Simulation summary

orthorhombic Nb₂Ga₃Pd₃ (space group C222) | r2SCAN+SOC (remark: doubtful: the cell and its end members may not have kept one structure) | energy of mixing from NbPd3 and NbGa3 in the I4/mmm structure 96.55 meV/atom
tetragonal TiZr₂Ru (space group I4/mmm) | PET-MAD-S 1.6 (machine-learned potential) (remark: without LO-TO splitting) | highest zone-center phonon 240 cm-1